First-principles data

Crystal	Space group	System	Method	Remark	Substitution energy [eV]
Ba3NiO4	R-3c	S substituting for O (next to 6 Ba), 1 in 16	AM05	doubtful: it includes the strain energy of another functional's geometry	2.37
La₂MoO₆	#142	point defect Co(Mo), sublattice concentration 1/4	r²SCAN+rVV10	doubtful: it includes the strain energy of another functional's geometry	7.93
FeSn₂	#69	point defect Cd(Sn) (site 2 of 2), sublattice concentration 1/24	r²SCAN	doubtful: it includes the strain energy of another functional's geometry	0.19
Cu2ZnSiSTe3	Cm	Sb substituting for Te (site 1 of 2), 1 in 12	r²SCAN	-	0.94
In₆GaPAs₆	#8	point defect Sn(As) (site 2 of 6), sublattice concentration 1/18	MS-B86bl	doubtful: it includes the strain energy of another functional's geometry	1.41
B2 NiAl	#221	point defect Rh(Ni), sublattice concentration 1/16	r²SCAN	-	-0.79
Sr₃SiO₅	#130	point defect Se(O) (5-fold site), sublattice concentration 1/20	r²SCAN	-	3.17
Sr3MgP	Pm-3m	Se substituting for P, 1 in 8	r²SCAN+SOC	doubtful	-1.30
Mg₃Ga	#59	point defect Al(Ga), sublattice concentration 1/8	PET-MAD-S 1.6 (machine-learned potential)	-	0.29
NbTi3O8	Cm	F substituting for O (site 3 of 8), 1 in 24	r²SCAN	-	0.60
Ga₂GeO₅	#58	point defect Cd(Ga) (6-fold site), sublattice concentration 1/8	GAM	-	3.78
tetragonal YC2	I4/mmm	Mo substituting for Y, 1 in 16	MS1	doubtful: it includes the strain energy of another functional's geometry	4.10
SiGe	Imm2	Sn substituting for Ge (next to 4 Si), 1 in 16	GGA-PBEsol	-	0.41
Sr2Pd3AlSi4	C222	Ag substituting for Pd (5-fold site), 1 in 9	HSE	-	1.84
Cu₂GeSSe₂	#8	point defect Sb(Ge), sublattice concentration 1/5	HSE	-	0.53
γ-Nb₅Si₃	-	point defect Sb(Nb) (8-fold site), sublattice concentration 1/20	rev-vdW-DF2	doubtful: it includes the strain energy of another functional's geometry	3.79
VW₅N₆	#187	point defect C(N) (site 1 of 3), sublattice concentration 1/24	r²SCAN	-	-0.54
La₃RhPt₂In₃	#157	point defect Pb(In), sublattice concentration 1/9	SevenNet-0 (machine-learned potential)	-	0.16
C15 Laves phase TaV₂	-	point defect Au(V), sublattice concentration 1/16	r²SCAN	-	-1.04
Ag₃AsS₄	#31	point defect Se(Ag) (site 2 of 2), sublattice concentration 1/12	r²SCAN	-	1.45
TiMo₃Se₆Te₂	#44	point defect As(Se) (next to 3 Mo), sublattice concentration 1/12	DFT-LDA	doubtful: it includes the strain energy of another functional's geometry	1.41
InGa₆As₇	#44	point defect Be(Ga) (site 2 of 3), sublattice concentration 1/12	GGA-PBEsol	-	0.63
SrRh6As4	P-6m2	Ge substituting for As (9-fold site), 1 in 12	TM	doubtful: it includes the strain energy of another functional's geometry	-0.35
rhombohedral Sb₂Te₃	#166	point defect B(Sb), sublattice concentration 1/14	DFT-LDA	doubtful: it includes the strain energy of another functional's geometry	2.21